crystal & symmetry & system & method & remark & K$_{0}$ [GPa] \\
\hline
tetragonal As3 Ca2 In3 & P4mm & - & PBEsol & - & 44 \\
BaCaHf2O6 & P4mm & - & MACE-MPA-0 (machine-learned potential) & - & 142 \\
Li2PbO2 & C2/c & - & PBE & - & 33 \\
tetragonal Ba2 Fe1 Nb1 O6 & P4/mmm & - & PBEsol & - & 142 \\
orthorhombic Co11 Rh1 & Pmm2 & - & MACE-MPA-0 (machine-learned potential) & - & 202 \\
W2Mo2S7Se & Pm & - & GFN1-xTB (tight binding) & - & 56 \\
MgCoF4 & Cmmm & - & PBEsol & - & 109 \\
monoclinic ordered Mg$_{0.5}$Hg$_{0.5}$Se$_{0.75}$Te$_{0.25}$ & Pm & - & MACE-MPA-0 (machine-learned potential) & - & 40 \\
spinel MgTi$_{2}$O$_{4}$ & - & - & PBEsol & - & 184 \\
orthorhombic Ir1 O4 Ta1 & Pmmm & - & PET-OMat-S (machine-learned potential) & - & 244 \\
tetragonal B1 O4 Sb1 & I4$_{1}$/amd & - & SevenNet-l3i5 (machine-learned potential) & - & 182 \\
tetragonal Ba2 O6 Pb1 Zr1 & P4/mmm & - & PBE & - & 124 \\
Co2AgCu & R3m & - & SevenNet-0 (machine-learned potential) & - & 120 \\
orthorhombic Ge2 Li7 & Cmmm & - & PET-OMAD-S (machine-learned potential) & - & 31 \\
tetragonal Pb1 Si5 Sn2 & P$\bar{4}$2m & fixed Sn$_{2}$GeSi$_{5}$ cell & PBEsol & - & 91 \\
CdAg & Pm-3m & - & LDA & - & 114 \\
ReFe2Si & Fm-3m & - & PBEsol & - & 292 \\
triclinic ordered CdSn$_{0.25}$Ge$_{0.25}$Si$_{0.5}$N$_{2}$ & P1 & - & PET-OMAD-S (machine-learned potential) & - & 155 \\
monoclinic C1 O6 Si2 & C2 & - & PBEsol & - & 80 \\
monoclinic La1 Si4 Zr3 & Pm & - & PET-MAD-S 1.6 (machine-learned potential) & - & 108 \\
trigonal ordered TiS$_{0.5}$Se$_{1.5}$ & P3m1 & - & rev-vdW-DF2 & - & 41 \\
cubic Mg3 Ni1 O4 & Pm$\bar{3}$m & - & LDA & not the ground state & 190 \\
Ru4C3Si & R3 & - & PET-OMat-S (machine-learned potential) & - & 140 \\
monoclinic Co1 Pd2 Pt1 Si4 & Pm & - & SevenNet-l3i5 (machine-learned potential) & - & 166 \\